Computed values

Q: What does DD-PBE0 on HSE06 geometries give for an oxygen–hafnium divacancy in HfZrO4 (Pc, No. 7) (polar orthorhombic phase, Hf and Zr in alternate (001) planes, charge -3, spin 1/2, on the O site with 2 Hf and 1 Zr at a mean 2.11 Å, about C1 symmetry, nucleus: O with 2 Hf at 2.11 to 2.24 Å and 2 Zr at 2.13 to 2.28 Å, 2.28 Å from the atom with the most spin)?
A: The isotropic ¹⁷O hyperfine constant A_iso is -16.5 MHz, the A_dip(¹⁷O) (A∥ = A_iso + 2A_dip) is -1.61 MHz, the ¹⁷O quadrupole coupling constant is -1.20 MHz and the spin density integrated over the atom's Voronoi cell is 0.015 electrons.

Q: What does DD-PBE0 on HSE06 geometries give for N on O's site next to interstitial H in rutile SnO2 (P42/mnm) (charge +1, spin 1/2, about Cs symmetry, nucleus: O with 1 H at 0.98 Å and 3 Sn at 2.16 to 2.24 Å, 2.72 Å from the atom with the most spin) (remark: a lower, rearranged state exists)?
A: The isotropic ¹⁷O hyperfine constant A_iso is 5.34 MHz, the A_dip(¹⁷O) (A∥ = A_iso + 2A_dip) is -0.38 MHz, the ¹⁷O quadrupole coupling constant is -4.78 MHz and the spin density integrated over the atom's Voronoi cell is -0.004 electrons.

Task: estimate the PBEsol on HSE06 geometries result for a Fe substitutional on Al in α-Al2O3 (R-3c, No. 167) (charge 0, spin 5/2, about C3 symmetry, nucleus: O with 3 Al at 1.84 to 1.97 Å and 1 Fe at 1.92 Å, 1.92 Å from the atom with the most spin, mean of 3 alike).
Answer: isotropic ¹⁷O hyperfine constant A_iso -10.7 MHz, A_dip(¹⁷O) (A∥ = A_iso + 2A_dip) -2.36 MHz, ¹⁷O quadrupole coupling constant 1.97 MHz and spin density integrated over the atom's Voronoi cell 0.166 electrons

Q: What does PBEsol on HSE06 geometries give for a Ga vacancy in InGaZnO4 (P2/m, No. 10) (Ga and Zn ordered in rows, charge -2, spin 1/2, about Cs symmetry, nucleus: O with 2 Zn at 1.97 Å and 1 Ga at 2.15 Å, with the most spin) (remark: this charge is never the stable one; a lower, rearranged state exists; the state is in doubt)?
A: The isotropic ¹⁷O hyperfine constant A_iso is -19.7 MHz, the A_dip(¹⁷O) (A∥ = A_iso + 2A_dip) is -76.6 MHz, the ¹⁷O quadrupole coupling constant is -6.52 MHz and the spin density integrated over the atom's Voronoi cell is 0.534 electrons.

Q: What does PBEsol on HSE06 geometries give for a pair made of H in an interstitial position and H in an interstitial position in Si2N2O (Cmc21, No. 36) (charge +1, spin 1/2, about C1 symmetry, nucleus: O with 2 Si at 1.62 to 1.63 Å, 2.22 Å from the atom with the most spin) (remark: this charge is never the stable one)?
A: The isotropic ¹⁷O hyperfine constant A_iso is -26.8 MHz, the A_dip(¹⁷O) (A∥ = A_iso + 2A_dip) is -8.11 MHz, the ¹⁷O quadrupole coupling constant is -4.90 MHz and the spin density integrated over the atom's Voronoi cell is 0.047 electrons.

Q: What does DD-PBE0 on HSE06 geometries give for a B substitutional on Hf in m-HfO2 (charge +1, spin 1, about C1 symmetry, nucleus: O with 3 Hf at 2.11 to 2.24 Å and 1 O at 2.19 Å, 3.84 Å from the atom with the most spin) (remark: a lower, rearranged state exists)?
A: The isotropic ¹⁷O hyperfine constant A_iso is -17.7 MHz, the A_dip(¹⁷O) (A∥ = A_iso + 2A_dip) is -51.4 MHz, the ¹⁷O quadrupole coupling constant is -10.6 MHz and the spin density integrated over the atom's Voronoi cell is 0.653 electrons.

Task: estimate the PBEsol on HSE06 geometries result for a pair made of a Sn substitutional on Si and a C substitutional on Si in alpha-quartz SiO2 (P3221, No. 154) (charge +1, spin 1/2, about C1 symmetry, nucleus: O with 2 Si at 1.60 to 1.62 Å, 2.56 Å from the atom with the most spin).
Answer: isotropic ¹⁷O hyperfine constant A_iso 0.09 MHz, A_dip(¹⁷O) (A∥ = A_iso + 2A_dip) -16.9 MHz, ¹⁷O quadrupole coupling constant -4.56 MHz and spin density integrated over the atom's Voronoi cell 0.100 electrons

Task: estimate the HSE06 result for a Ti vacancy in rutile (TiO2) (charge -1, spin 1/2, about C1 symmetry, nucleus: O with 3 Ti at 1.95 to 1.97 Å, 3.45 Å from the atom with the most spin) (remark: this charge is never the stable one; the state is in doubt).
Answer: isotropic ¹⁷O hyperfine constant A_iso -5.54 MHz, A_dip(¹⁷O) (A∥ = A_iso + 2A_dip) -3.10 MHz, ¹⁷O quadrupole coupling constant 1.85 MHz, EFG asymmetry parameter η 0.63, spin density integrated over the atom's Voronoi cell 0.017 electrons and integrated s spin density inside the atomic PAW sphere 0.001 electrons